Task: estimate the CCSD(T)//ωB97X-D3(BJ) result for the gas-phase ligand-exchange reaction ZrHCl₃ + SiH₄ → ZrH₂Cl₂ + SiH₃Cl (remark: not checked against measurements).
Answer: enthalpy of reaction at 298 K 131.0 kJ mol⁻¹

Task: estimate the r²SCAN ΔSCF on r²SCAN+rVV10 geometries result for a C atom (in a molecule with no bond to the surface; bonded to 2 H and 2 C) of intact adsorbed EtCOOH on OH/H-terminated Si(100)-(2×1) (one of each per dimer, all OH on the same side of the dimer row) (at a coverage of 0.85/nm²) (remark: not checked against measurements; the surface is metastable, as it has a lower form; at best metastable, as a reacted form is lower).
Answer: core-level C 1s binding-energy shift (relative to C bonded to 2 H and 2 C in gaseous EtCOOH) -1.22 eV, initial-state part of the C 1s shift (relative to C bonded to 2 H and 2 C in gaseous EtCOOH) 0.05 eV and final-state (screening) part of the C 1s shift (relative to C bonded to 2 H and 2 C in gaseous EtCOOH) -1.27 eV

Task: estimate the r²SCAN-D4//ωB97X-D3(BJ) result for TiClI₃ + HCl → TiCl₂I₂ + HI (gas-phase protonolysis) (remark: the same calculation in ωB97M-V missed its lab check on transition metals' reaction enthalpies).
Answer: enthalpy of reaction at 298 K -11.3 kJ mol⁻¹

Task: estimate the binary-encounter-Bethe (BEB) theory on G0W0 levels//ωB97X-D3(BJ) result for gaseous Sn(CH2SiMe3)Cl3 (name: trichloro(trimethylsilylmethyl)tin) (remark: not checked against measurements).
Answer: electron energy at the ionization cross section maximum 68 eV

Q: What does PBEsol + Kubo-Greenwood give for antisite disorder in Ru2Al3 [I4/mmm] (long-range order parameter 0.90, where 1 is ordered and 0 random, begun with parallel moments, atoms at rest, averaged over directions, two spin channels in parallel) (remark: not checked against measurements; spin mixing could raise it; relaxed without spin)?
A: The electrical resistivity in the T → 0 limit is 205 uOhm cm.

Q: What does DD-PBE0 on HSE06 geometries give for Cl on O's site next to Ga on Zr's site in monoclinic ZrO2 [P21/c] (charge -1, spin 1/2, on the O site with 3 Zr at a mean 2.09 Å, about C1 symmetry, nucleus: Zr with 7 O at 2.05 to 2.30 Å, 3.29 Å from the atom with the most spin) (remark: not checked against measurements; this charge is never the stable one)?
A: The ⁹¹Zr nuclear quadrupole coupling constant (NQCC) is -21.6 MHz.

Q: What does DFT (r2SCAN) give for an Y–vacancy defect pair (Y_Al–Vac_Al) in sapphire (aluminium oxide) (q = -3)?
A: The q_Bader(Al) for one atom 0.9 Å from the defect center is 2.51 e, the q_Bader(O) for one atom 1.1 Å from the defect center is -1.62 e, the q_Bader(O) for one atom 1.8 Å from the defect center is -1.67 e, the q_Bader(O) for one atom 2.0 Å from the defect center is -1.67 e, the q_Bader(O) for one atom 2.2 Å from the defect center is -1.67 e and the q_Bader(O) for one atom 2.4 Å from the defect center is -1.67 e.

Q: What does HSE06 on r²SCAN geometries give for an O atom (bonded to 2 Ga and 1 Zn; 3.71 Å from the defect) at interstitial H (charge -1; as a hydroxyl; nearest metals Zn at 2.2 Å, Zn at 2.3 Å, Ga at 2.4 Å, Ga at 2.5 Å and Zn at 2.6 Å) in amorphous Ga-Zn mixed oxide with a molar Ga-to-Zn ratio of 1:1 (remark: such values missed their lab check; a learned potential made the glass; metals trap two of the electrons; includes a lasting rearrangement of the glass)?
A: The ¹⁷O QCC (C_Q) is 6.38 MHz.

Q: What does DD-PBE0 on r²SCAN+rVV10 geometries give for Ruddlesden-Popper Sr4Zr3O10 ((001) film at -2% biaxial strain, space group P21/c) (remark: not checked against measurements; the Ruddlesden-Popper cell can't hold tilts that may lower it)?
A: The computed band gap is 5.99 eV.

Q: What does RPBE on rescaled r²SCAN geometries give for the bound P–vacancy pair, with the vacancy on the Ta site, in Ta₂N (tantalum heminitride) [No. 162] (P adjacent to 5 Ta and 1 N, with off-site displacement of host N) (remark: not checked against measurements; the lowest interstitial has a host atom off its site, which may take a high barrier to reach; in the undisturbed crystal it would dissolve less, bind to vacancies more strongly and perhaps move faster)?
A: The interstitial P–vacancy binding energy without zero-point correction (positive = attractive) is 2.27 eV and the energy released when the vacancy captures an interstitial P atom (positive if exothermic, with r²SCAN zero-point correction) is 2.29 eV.

Task: estimate the LAK on r²SCAN geometries result for ZnO (P63mc) with Ge on 2.08% of the Zn sites (8.8×10²⁰ cm⁻³) (periodic array of neutral dopants, at the undoped r2SCAN lattice, site symmetry 3m, no spin-orbit coupling) (remark: not checked against measurements).
Answer: rms electron–defect scattering matrix element of the dopant multiplied by supercell volume Ω, for q = 0.60 Å⁻¹ at 1.05 eV from the conduction band edge 110 eV Å³

Task: estimate the DFT (r2SCAN) result for a Mg–Sn defect pair (Mg_Hf–Sn_Hf) in monoclinic hafnium dioxide [No. 14] (most stable configuration of each charge state) (remark: the pair may not be bound; its two charges lie on unlike sites or axes; not checked against measurements).
Answer: (-2/-4) CTL above the VBM 4.09 eV, linear pressure coefficient of ε(-2/-4) − E_VBM 53 meV/GPa and d[EC − ε(-2/-4)]/dP -48 meV/GPa